DFT results

r2SCAN run on InGaZnO4 (amorphous, quench rate = 3 K/ps), Ga atom (bonded to 4 O; 2.51 Å from the defect) at interstitial H (charge -1; as a hydroxyl; nearest metals Ga at 2.3 Å, Ga at 2.5 Å, In at 2.7 Å, In at 2.9 Å and Ga at 2.9 Å) (remark: such values missed their lab check; a learned potential made the glass; it may ionize in a larger cell; metals trap two of the electrons, and in HSE06 such forms are almost never as stable as charge +1; includes a lasting rearrangement of the glass) finished: quadrupole coupling C_Q of ⁷¹Ga = -16.8 MHz, field-gradient asymmetry η = 0.35